compound; symmetry; theory; result
RhBi2; C2/m; r2SCAN+rVV10; formation energy -0.2 eV per atom
L12 Cu3Al; Pm-3m, No. 221; r2SCAN, from the optical spectrum; plasma energy of the free electrons 9.02 eV
Sb(SO4)Cl; Cc, No. 9; r2SCAN meta-GGA; formation energy -1.3 eV per atom
Rh3Pb; Pm-3m, No. 221; r2SCAN meta-GGA; net magnetic moment 0.0 μB per atom